DFT results

baddeleyite-type hafnium(IV) oxide, Y on the Hf site next to Y on the Hf site, charge -1, spin 1/2, about C1 symmetry, nucleus: Hf with 7 O at 2.04 to 2.26 Å, 3.89 Å from the atom with the most spin by HSE06 (remark: a lower, rearranged state exists; the isotropic part lacks core polarization) -> isotropic ¹⁷⁷Hf hyperfine coupling a -2.87 MHz, axial ¹⁷⁷Hf hyperfine coupling b (A∥ = a + 2b) -0.06 MHz